## Ag₂BeSiTe₄ [I-4, tetragonal]
r²SCAN+rVV10 results
calculated density: 5.74 g/cm3
formation energy with respect to competing phases: 4 meV per atom
cohesive energy (E_coh): 3.31 eV/atom

## Ni3Mo2O8(TeO3) [C2/m]
r²SCAN+U results
calculated density: 5.40 g/cm3
formation energy with respect to competing phases: -4 meV per atom

## Cs₂PaSe₃ [Cmcm, orthorhombic]
DFT-r2SCAN results
calculated density: 4.80 g/cm3
formation energy with respect to competing phases: 43 meV per atom
cohesive energy (E_coh): 4.13 eV/atom

## Rb₂Mg₂S₃ [C2/m, monoclinic]
DFT-r2SCAN results
calculated density: 2.70 g/cm3
formation energy with respect to competing phases: 13 meV per atom
cohesive energy (E_coh): 3.52 eV/atom

## Zr₂Ni₇ [C2/m, monoclinic]
DFT-r2SCAN results
calculated density: 8.66 g/cm3
formation energy with respect to competing phases: -6 meV per atom
cohesive energy (E_coh): 5.29 eV/atom
electronic DOS g(EF): 0.791 per eV per atom

## In₃Se₂S₂ [C2/m, monoclinic]
DFT-r2SCAN results
calculated density: 5.34 g/cm3
formation energy with respect to competing phases: 45 meV per atom

## RaSn [Cmcm]
DFT-r2SCAN results
calculated density: 6.65 g/cm3
formation energy with respect to competing phases: -54 meV per atom
cohesive energy (E_coh): 3.07 eV/atom
electronic DOS g(EF): 0.24 per eV per atom

## Ti₁₀Al₃Sb₃ [Fmm2, orthorhombic]
DFT-r2SCAN results
calculated density: 5.47 g/cm3
formation energy with respect to competing phases: 12 meV per atom
cohesive energy (E_coh): 4.58 eV/atom
electronic DOS g(EF): 0.65 per eV per atom

## GdMgPd [P-62m, hexagonal]
DFT-r2SCAN results
calculated density: 7.24 g/cm3
formation energy with respect to competing phases: -15 meV per atom
cohesive energy (E_coh): 3.92 eV/atom
electronic DOS g(EF): 0.64 per eV per atom

## K₂NaSb [P6₃/mmc, hexagonal]
DFT-r2SCAN results
calculated density: 2.47 g/cm3
formation energy with respect to competing phases: -15 meV per atom
cohesive energy (E_coh): 1.92 eV/atom

## ScZr₃N₄ [Pm-3m, cubic]
DFT-r2SCAN results
calculated density: 6.55 g/cm3
formation energy with respect to competing phases: 5 meV per atom
cohesive energy (E_coh): 7.06 eV/atom
electronic DOS g(EF): 0.28 per eV per atom

## Ba₂SiTe₄ [P2₁/m, monoclinic]
DFT-r2SCAN results
calculated density: 5.05 g/cm3
formation energy with respect to competing phases: -4 meV per atom
cohesive energy (E_coh): 3.83 eV/atom
measured: density 5.22 g/cm³ (monoclinic)